Crystal; Symmetry; Case; Functional; Remark; Result
Au4AgSn3; Pmm2; -; DFT-r2SCAN; -; "a-axis length 4.318 Å; density ρ 11.70 g/cc; average nearest-neighbor distance 2.812 Å"
Ti2CoSi; F-43m; on the lattice of Ti2CoGa; SevenNet-l3i5 (machine-learned potential); without LO-TO splitting; ω_max(Γ) 324 cm-1